Computed values

| Crystal | Space group | Case | Theory | Remark | Ionization potential [eV] |
|---|---|---|---|---|---|
| GaIn₄P₄Sb | No. 44 | (010) surface plane, film thickness 8.4 Å | TM | - | 4.61 |
| CsBr₃ | No. 166 | (11-20) surface plane, film thickness 16.0 Å | WC | - | 6.19 |
| Pt₄HfS₄Se₆ | No. 8 | two-dimensional structure, N = 2 layers | r2SCAN+D3(BJ)-ATM+SOC | doubtful | 5.44 |
| CdCo2F6 | P-31m | (10-10) surface, 9.0 Å film | r2SCAN | - | 5.63 |
| Cu2ZrS3 | C2/m | (100) surface, 9.1 Å film | PBEsol | - | 4.93 |
| ordered MoS₁.₅Te₀.₅ | No. 10 | two-dimensional structure, N = 3 layers | r2SCAN+D3(BJ)+SOC | doubtful | 5.60 |
| perovskite HfCaS₃ | - | (100) surface plane, film thickness 7.0 Å | r2SCAN | - | 6.17 |
| AgBO₂ | No. 15 | (001) surface plane, film thickness 3.8 Å | PBEsol | - | 6.32 |
| Bi₂CaO₄ | No. 12 | (001) surface plane, film thickness 12.2 Å | WC | - | 5.50 |
| SnSrTeO₆ | No. 149 | (11-20) surface plane, film thickness 10.7 Å | r2SCAN | - | 7.05 |
| BaSbSe₂F | No. 14 | two-dimensional structure, N = 2 layers | rVV10 | - | 5.69 |
| Ti₃MgO₆ | No. 148 | (11-20) surface plane, film thickness 10.3 Å | r2SCAN | - | 4.16 |
| PtY₂Te | No. 166 | (11-20) surface plane, film thickness 6.1 Å | r2SCAN | - | 3.26 |
| TiZrThO₆ | No. 8 | (010) surface plane, film thickness 3.9 Å | HISS | - | 8.38 |
| CsAcTe2 | R-3m | (11-20) surface, 9.7 Å film | r2SCAN | - | 4.41 |
| CdMg₂Se₂Te | No. 36 | (100) surface plane, film thickness 19.6 Å | HSE06 | - | 6.39 |
| PbLi₂F₆ | No. 162 | (11-20) surface plane, film thickness 5.0 Å | HISS | - | 11.23 |
| PtSe₂Br₂ | - | neutral Se-on-Br antisite (Se_Br) in a sheet, 20-atom host supercell | HSE06 | doubtful | 6.35 |
| Gd₂Te₃ | No. 62 | (100) surface plane, film thickness 11.9 Å | HISS | - | 6.52 |
| InBi₃Sb₂Te₉ | - | two-dimensional structure | r2SCAN | doubtful | 5.31 |
| K₃OBr | No. 127 | (100) surface plane, film thickness 7.3 Å | PBEsol | - | 2.19 |
| AuBa₂P | No. 225 | (110) surface plane, film thickness 8.3 Å | MS1 | - | 2.93 |
| ZnGaAsS | R3m | (11-20) surface, 5.9 Å film | PBEsol | - | 5.47 |
| ordered SrSe₀.₈Te₀.₂ | No. 87 | (100) surface plane, film thickness 19.9 Å | HSE06 | - | 4.95 |